Simulation summary

When an O atom (bonded to 2 In and 2 Zn; 2.93 Å from the defect) at interstitial H (charge -1; as a hydroxyl; nearest metals Zn at 2.4 Å, Zn at 2.4 Å, Zn at 2.4 Å, Zn at 2.9 Å and Zn at 3.0 Å) in amorphous-phase InGaZnO₄ is calculated with r2SCAN (remark: such values missed their lab check; a learned potential made the glass; metals trap two of the electrons, and in HSE06 such forms are almost never as stable as charge +1; includes a lasting rearrangement of the glass; the sign means little, as η is near 1), the electric quadrupole coupling constant C_Q of the O-17 nucleus is -3.72 MHz and the EFG asymmetry parameter η is 0.94.